Computed values

Q: What does HSE06 on r2SCAN geometries give for an O atom (bonded to 1 Ga and 2 Zn; 3.18 Å from the defect) at interstitial H (charge -1; as H on metal; nearest metals Zn at 1.6 Å, Zn at 1.6 Å, Zn at 2.6 Å, Zn at 2.8 Å and Zn at 3.5 Å) in amorphous Ga-Zn mixed oxide with a molar Ga-to-Zn ratio of 1:2 (remark: such values missed their lab check; a learned potential made the glass; usually not the lowest form at this charge; includes a lasting rearrangement of the glass; the sign means little, as η is near 1)?
A: The quadrupole coupling C_Q of ¹⁷O is 5.42 MHz.

Task: estimate the r²SCAN result for an O atom (bonded to 1 In and 2 Zn; 3.56 Å from the defect) at an O vacancy (charge 0; the missing O was bonded to 2 In and 2 Zn; nearest metals In at 2.0 Å, In at 2.2 Å, Zn at 2.6 Å, Zn at 3.1 Å and In at 3.7 Å) in amorphous 2:1:2 indium-gallium-zinc oxide (remark: such values missed their lab check; a learned potential made the glass; it may ionize in a larger cell).
Answer: quadrupole coupling C_Q of ¹⁷O 4.19 MHz and field-gradient asymmetry η 0.80

Q: What does HSE06 on r2SCAN geometries give for an O atom (bonded to 2 In and 1 Ga; 2.62 Å from the defect) at interstitial H (charge -1; as H on metal; nearest metals In at 1.9 Å, Zn at 1.9 Å, In at 2.3 Å, Ga at 3.1 Å and In at 3.3 Å) in amorphous InGaZnO4 of low density (4.75 g/cm³) (remark: such values missed their lab check; a learned potential made the glass; usually not the lowest form at this charge; includes a lasting rearrangement of the glass)?
A: The quadrupole coupling C_Q of ¹⁷O is 4.34 MHz.

Task: estimate the LAK on r2SCAN geometries result for an O atom (bonded to 1 In and 2 Ga; 3.32 Å from the defect) (the lower in coupling of 2 such) at an O vacancy (charge +2; the missing O was bonded to 2 In and 1 Ga; nearest metals In at 2.1 Å, In at 2.7 Å, Ga at 3.0 Å, Ga at 3.1 Å and Ga at 3.2 Å) in amorphous In-Ga mixed oxide with a molar In-to-Ga ratio of 1:1 (remark: such values missed their lab check; a learned potential made the glass; includes a lasting rearrangement of the glass).
Answer: quadrupole coupling C_Q of ¹⁷O 2.83 MHz

Task: estimate the r²SCAN result for an O atom (bonded to 4 Zn; 3.26 Å from the defect) at an O vacancy (charge 0; the missing O was bonded to 2 Ga and 2 Zn; nearest metals Zn at 1.7 Å, Ga at 1.8 Å, Ga at 1.8 Å, Zn at 2.6 Å and Zn at 3.1 Å) in amorphous Ga-Zn oxide (Ga:Zn = 1:1) (remark: such values missed their lab check; a learned potential made the glass).
Answer: quadrupole coupling C_Q of ¹⁷O 1.59 MHz and field-gradient asymmetry η 0.53

Task: estimate the HSE06 on r2SCAN geometries result for an O atom (bonded to 1 In and 2 Ga; 3.28 Å from the defect) at an O vacancy holding two H (charge +2; as one H on metal and a hydroxyl; the missing O was bonded to 3 In and 1 Ga; nearest metals In at 2.1 Å, Ga at 2.1 Å, In at 2.4 Å, In at 2.6 Å and In at 3.3 Å) in amorphous In-Ga mixed oxide with a molar In-to-Ga ratio of 2:1 (remark: such values missed their lab check; a learned potential made the glass).
Answer: quadrupole coupling C_Q of ¹⁷O 6.42 MHz

Q: What does r2SCAN with semicore states give for an O atom (bonded to 3 Ga at 1.84 to 1.94 Å) (the 2nd highest in coupling of 3 such) in amorphous Ga-Zn mixed oxide with a molar Ga-to-Zn ratio of 5:1 (pristine structure from quench run 1) (remark: such values missed their lab check; a learned potential made the glass)?
A: The quadrupole coupling C_Q of ¹⁷O is 6.13 MHz.

Task: estimate the r²SCAN result for an O atom (of a hydroxyl; neighbours Zn at 2.06 Å (which has 5 O), Zn at 2.12 Å (5 O), In at 2.20 Å (5 O); H at 0.995 Å; 1.0 Å from the defect) at interstitial H (charge -1; as a hydroxyl; nearest metals In at 2.5 Å, In at 2.6 Å, Zn at 2.6 Å, Zn at 2.8 Å and In at 2.9 Å) in amorphous 1:1:2 indium-gallium-zinc oxide (remark: such values missed their lab check; a learned potential made the glass; metals trap two of the electrons, and in HSE06 such forms are almost never as stable as charge +1).
Answer: quadrupole coupling C_Q of ¹⁷O -4.50 MHz and field-gradient asymmetry η 0.74

Q: What does r²SCAN give for an O atom (bonded to 1 In, 1 Ga and 2 Zn at 1.89 to 2.14 Å) in amorphous 3:1:2 indium-gallium-zinc oxide (pristine structure from quench run 5) (remark: such values missed their lab check; a learned potential made the glass)?
A: The quadrupole coupling C_Q of ¹⁷O is 2.71 MHz and the field-gradient asymmetry η is 0.63.

Task: estimate the LAK on r2SCAN geometries result for an O atom (bonded to 1 In and 3 Zn; 3.82 Å from the defect) at an O vacancy holding one H (charge -1; as H on metal; the missing O was bonded to 1 In and 3 Zn; nearest metals Zn at 2.0 Å, Zn at 2.1 Å, Zn at 2.4 Å, In at 2.5 Å and Zn at 3.1 Å) in amorphous In-Zn mixed oxide with a molar In-to-Zn ratio of 1:3 (remark: such values missed their lab check; a learned potential made the glass; it may ionize in a larger cell; metals trap two of the electrons, and in HSE06 such forms are almost never as stable as charge +1; includes a lasting rearrangement of the glass).
Answer: quadrupole coupling C_Q of ¹⁷O 1.35 MHz

Q: What does r²SCAN give for an O atom (bonded to 2 In and 1 Zn; 3.70 Å from the defect) at an O vacancy holding two H (charge +2; as one H on metal and a hydroxyl; the missing O was bonded to 3 In and 1 Zn; nearest metals Zn at 1.8 Å, In at 2.1 Å, In at 2.4 Å, In at 2.4 Å and Ga at 3.8 Å) in amorphous 2:1:1 indium-gallium-zinc oxide (remark: such values missed their lab check; a learned potential made the glass)?
A: The quadrupole coupling C_Q of ¹⁷O is 2.76 MHz and the field-gradient asymmetry η is 0.54.

Task: estimate the r²SCAN result for an O atom (bonded to 4 In; 3.28 Å from the defect) at an O vacancy holding two H (charge +2; as one H on metal and a hydroxyl; the missing O was bonded to 4 In; nearest metals In at 2.0 Å, In at 2.3 Å, In at 2.4 Å, In at 3.0 Å and In at 3.7 Å) in non-crystalline In2O3 (remark: such values missed their lab check; a learned potential made the glass).
Answer: quadrupole coupling C_Q of ¹⁷O 3.51 MHz and field-gradient asymmetry η 0.81

Task: estimate the HSE06 on r2SCAN geometries result for an O atom (bonded to 1 In and 3 Zn; 3.58 Å from the defect) at interstitial H (charge +1; as a hydroxyl; nearest metals Zn at 2.5 Å, Zn at 2.6 Å, In at 2.6 Å, In at 2.6 Å and Zn at 2.8 Å) in amorphous In-Zn mixed oxide with a molar In-to-Zn ratio of 1:2 (remark: such values missed their lab check; a learned potential made the glass).
Answer: quadrupole coupling C_Q of ¹⁷O 1.99 MHz

Q: What does r²SCAN give for an O atom (bonded to 2 In and 1 Ga at 1.94 to 2.14 Å) in amorphous 1:2:1 indium-gallium-zinc oxide (pristine structure from quench run 3) (remark: such values missed their lab check; a learned potential made the glass)?
A: The quadrupole coupling C_Q of ¹⁷O is 3.00 MHz and the field-gradient asymmetry η is 0.76.

Q: What does LAK on r2SCAN geometries give for an O atom (bonded to 2 In and 2 Zn at 1.90 to 2.27 Å) in amorphous 4:2:3 indium-gallium-zinc oxide (pristine structure from quench run 1) (remark: such values missed their lab check; a learned potential made the glass; the sign means little, as η is near 1)?
A: The quadrupole coupling C_Q of ¹⁷O is -1.17 MHz.

Q: What does HSE06 on r2SCAN geometries give for an O atom (bonded to 3 Ga; 3.15 Å from the defect) at interstitial H (charge -1; as H on metal; nearest metals Ga at 1.6 Å, Ga at 2.1 Å, Ga at 2.8 Å, Ga at 2.8 Å and Ga at 3.5 Å) in amorphous Ga2O3 (remark: such values missed their lab check; a learned potential made the glass; usually not the lowest form at this charge)?
A: The quadrupole coupling C_Q of ¹⁷O is 5.94 MHz.

Q: What does LAK on r2SCAN geometries give for an O atom (bonded to 2 Ga and 2 Zn; 2.72 Å from the defect) at an O vacancy holding one H (charge +1; as H on metal; the missing O was bonded to 2 Ga and 1 Zn; nearest metals Zn at 1.9 Å, Ga at 1.9 Å, Ga at 1.9 Å, Ga at 3.2 Å and Ga at 3.4 Å) in amorphous 1:1:4 indium-gallium-zinc oxide (remark: such values missed their lab check; a learned potential made the glass)?
A: The quadrupole coupling C_Q of ¹⁷O is 3.77 MHz.

Q: What does HSE06 on r2SCAN geometries give for an O atom (bonded to 2 In and 1 Ga at 1.83 to 2.20 Å) in amorphous 1:3:2 indium-gallium-zinc oxide (pristine structure from quench run 7) (remark: such values missed their lab check; a learned potential made the glass)?
A: The quadrupole coupling C_Q of ¹⁷O is 4.91 MHz.

Task: estimate the r²SCAN result for an O atom (bonded to 1 In and 2 Ga; 3.12 Å from the defect) at interstitial H (charge +1; as a hydroxyl; nearest metals Ga at 2.3 Å, Ga at 2.5 Å, Ga at 2.6 Å, In at 2.7 Å and In at 3.5 Å) in amorphous 2:2:1 indium-gallium-zinc oxide (remark: such values missed their lab check; a learned potential made the glass; includes a lasting rearrangement of the glass).
Answer: quadrupole coupling C_Q of ¹⁷O 4.99 MHz and field-gradient asymmetry η 0.74

Q: What does LAK on r2SCAN geometries give for an O atom (bonded to 1 In and 2 Ga; 3.30 Å from the defect) at interstitial H (charge -1; as a hydroxyl; nearest metals Ga at 2.3 Å, Ga at 2.6 Å, Ga at 2.7 Å, In at 2.8 Å and Ga at 3.1 Å) in amorphous In-Ga oxide (In:Ga = 1:2) (remark: such values missed their lab check; a learned potential made the glass; metals trap two of the electrons, and in HSE06 such forms are almost never as stable as charge +1; includes a lasting rearrangement of the glass)?
A: The quadrupole coupling C_Q of ¹⁷O is 2.19 MHz.

Q: What does HSE06 on r2SCAN geometries give for an O atom (bonded to 4 In; 2.64 Å from the defect) at interstitial H (charge -1; as a hydroxyl; nearest metals In at 2.5 Å, In at 2.6 Å, In at 2.8 Å, In at 2.8 Å and Zn at 3.4 Å) in amorphous 10:1:1 indium-gallium-zinc oxide (remark: such values missed their lab check; a learned potential made the glass; it may ionize in a larger cell; metals trap two of the electrons, and in HSE06 such forms are almost never as stable as charge +1)?
A: The quadrupole coupling C_Q of ¹⁷O is 1.46 MHz.

Q: What does r²SCAN give for an O atom (bonded to 3 In and 1 Zn; 2.79 Å from the defect) at an O vacancy holding two H (charge 0; as two H on metals; the missing O was bonded to 1 In and 2 Zn; nearest metals Zn at 2.2 Å, In at 2.2 Å, Zn at 2.4 Å, In at 2.9 Å and Zn at 3.2 Å) in amorphous In-Ga-Zn oxide (In:Ga:Zn = 2:1:3) (remark: such values missed their lab check; a learned potential made the glass)?
A: The quadrupole coupling C_Q of ¹⁷O is 3.04 MHz and the field-gradient asymmetry η is 0.38.

Q: What does r²SCAN give for an O atom (bonded to 3 In and 1 Ga; to 2 In and 1 Ga without the defect; 1.91 Å from the defect) at interstitial H (charge -1; as a hydroxyl; nearest metals In at 2.4 Å, In at 2.6 Å, In at 2.6 Å, Ga at 2.7 Å and In at 3.0 Å) in amorphous In-Ga-Zn oxide (In:Ga:Zn = 5:1:3) (remark: such values missed their lab check; a learned potential made the glass; the structure isn't a minimum in HSE06; it may ionize in a larger cell; metals trap two of the electrons, and in HSE06 such forms are almost never as stable as charge +1)?
A: The quadrupole coupling C_Q of ¹⁷O is 4.52 MHz and the field-gradient asymmetry η is 0.14.

Task: estimate the LAK on r2SCAN geometries result for an O atom (bonded to 3 In; 3.07 Å from the defect) at interstitial H (charge +1; as a hydroxyl; nearest metals In at 2.7 Å, In at 2.8 Å, In at 2.9 Å, In at 3.0 Å and In at 3.1 Å) in amorphous 4:1:1 indium-gallium-zinc oxide (remark: such values missed their lab check; a learned potential made the glass; includes a lasting rearrangement of the glass).
Answer: quadrupole coupling C_Q of ¹⁷O 4.55 MHz

Task: estimate the LAK on r2SCAN geometries result for an O atom (bonded to 3 In and 1 Zn; 3.27 Å from the defect) at interstitial H (charge -1; as H on metal; nearest metals Zn at 1.7 Å, In at 1.8 Å, Zn at 2.7 Å, Zn at 2.8 Å and Zn at 2.8 Å) in amorphous In-Zn mixed oxide with a molar In-to-Zn ratio of 1:1 (remark: such values missed their lab check; a learned potential made the glass; usually not the lowest form at this charge).
Answer: quadrupole coupling C_Q of ¹⁷O -2.49 MHz